monoclinic As1 Au1 Te1(100) slab (C2/m), 11.8 Å film; r2SCAN meta-GGA; surface energy per unit area 0.3 J/m^2
LiTl2TiCl6 (R-3); DFT (PBEsol); DOS near E_F (about ±0.2 eV) 0.664 states/eV per atom; spin polarization around the Fermi energy 100 %; maximum spin magnetic moment on a single atom 0.830 μ_B
Ru3FeGa2 (P4/mmm), Cd substituting for Ga, 1 in 8; r2SCAN+rVV10; DOS near E_F (about ±0.4 eV) 0.800 states/eV per atom; spin polarization around the Fermi energy -3.06 %; total spin magnetic moment of the cell 1.079 μ_B; maximum spin magnetic moment on a single atom 3.096 μ_B
rhombohedral Ca3 Cu4 (R-3), Ag on the Cu site (site 1 of 3), 1 in 16; DFT (PBEsol); DOS near E_F (about ±0.4 eV) 0.471 states/eV per atom